Calculated properties

r2SCAN gives Ca3WInAs5 in Pm a density of 5.19 g/cm³, an energy above competing phases of 122 meV/atom, a cohesive energy of 3.85 eV/atom and a states at Fermi level of 0.12 per eV per atom.

G0W0 with spin-orbit coupling predicts that Tl2MgSnTe4 in I-42m has a calculated band gap of 1.16 eV.

r2SCAN predicts that ZrSi3 in Cmcm (spin-paired calculation) has a volume of 17.0 Å³/atom.

r2SCAN predicts that Y2Fe5Co12 in R-3m has a volume of 12.9 Å³/atom.

HSE06 gives Sr3VO5 in P4/ncc a calculated band gap of 2.48 eV.

r2SCAN predicts that NaSrNbVO6 in P21 has a bulk modulus of 116 GPa.

r²SCAN+U gives Ba2NiPdO5 in P21/c a volume of 15.4 Å³/atom.

r2SCAN predicts that the (3-1-21) surface of Ta6Ni7Sn7 in R3 (no spin) has a surface energy of 1.98 J/m2.

r2SCAN gives Ca2La3Ge5 in P-1 a density of 5.37 g/cm³, a cohesive energy of 4.38 eV/atom and a states at Fermi level of 0.373 per eV per atom.

r²SCAN+rVV10 gives AgNiPS4 in Pnma a density of 4.18 g/cm³, an energy above competing phases of 99 meV/atom and a cohesive energy of 3.68 eV/atom.

HSEsol gives Na2CuSb in Cmcm a calculated band gap of 1.00 eV.

r²SCAN+rVV10 predicts that Ni2SeS in Pmma has a calculated band gap of 0.13 eV.

r²SCAN+rVV10 predicts that Ta2Bi2O in P21 has a volume of 23.0 Å³/atom.

r²SCAN+U predicts that CrTiO3 in P-1 has a bulk modulus of 214 GPa.

BEEF-vdW against the same mixture relaxed again gives Hf3MoAs6 in Pmc21 (compare: mixture) an energy in BEEF-vdW above the mixture of its competing phases of 50 meV per atom.

HSE06 gives AgBiF4 in I41/amd a calculated band gap of 4.78 eV.